{"compound": "Au6Sb3TeSe2", "space_group": "No. 8", "method": "PET-OMAD-S (machine-learned potential)", "bulk modulus K [GPa]": 86}
{"compound": "hafnium molybdenum niobium nitride HfMo2NbN4", "space_group": "No. 25", "method": "PET-OMat-S (machine-learned potential)", "bulk modulus K [GPa]": 306}
{"compound": "SrPtZn", "space_group": "P63/mmc", "method": "PBEsol", "bulk modulus K [GPa]": 66}
{"compound": "TaPt8", "space_group": "I4/mmm", "method": "PBEsol", "bulk modulus K [GPa]": 287}
{"compound": "Ni2AgGa2 intermetallic", "space_group": "No. 164", "method": "PET-OMat-S (machine-learned potential)", "bulk modulus K [GPa]": 117}
{"compound": "PbSnSeTe", "space_group": "No. 160", "method": "PET-OMAD-S (machine-learned potential)", "bulk modulus K [GPa]": 45}
{"compound": "ordered CdS0.2Te0.4Se0.4", "space_group": "No. 1", "method": "PET-OMAD-S (machine-learned potential)", "bulk modulus K [GPa]": 48}
{"compound": "lanthanum palladium iridium germanide LaPdIrGe2", "space_group": "No. 119", "method": "PBEsol", "bulk modulus K [GPa]": 122}
{"compound": "NaB2NbO6", "space_group": "R-3", "method": "PBEsol", "bulk modulus K [GPa]": 57}
{"compound": "Co2Zn2Ge", "space_group": "P-3m1", "method": "SevenNet-0 (machine-learned potential)", "bulk modulus K [GPa]": 110}
{"compound": "magnesium indium niobium oxide Mg4InNbO8", "space_group": "No. 216", "method": "PET-MAD-S 1.6 (machine-learned potential)", "bulk modulus K [GPa]": 135}
{"compound": "Ti6AgSn", "space_group": "P-6m2", "method": "PET-OMat-S (machine-learned potential)", "bulk modulus K [GPa]": 113}